bixbyite indium oxide, C atom occupying an O lattice site (C$_{\mathrm{O}}$), charge state +2 | r2SCAN (remark: such values missed their lab check, which had only other elements) | initial-state ΔBE(In 3d) vs. defect-free crystal (single atom at r = 3.7 Å from defect center): 1.16 eV